DFT results

With HSE06, we obtain for a 2D slab of WSSe a computed lowest direct bandgap of 2.393 eV. Calculations on BaCaTi<sub>2</sub>O<sub>6</sub> (space group P4/mmm) (+1% [110] uniaxial strain) with GW (G0W0 from PBE) yield a computed lowest direct bandgap of 3.439 eV. As measured, Ga2O3 (β, C2/m) has a smallest direct gap of 4.9 eV (ARPES). With HSE06, we obtain for gallium sesquioxide (space group R3m) a computed lowest direct bandgap of 3.781 eV. With HSE03, we obtain for In2GaP2As (space group P3m1) a computed lowest direct bandgap of 0.650 eV.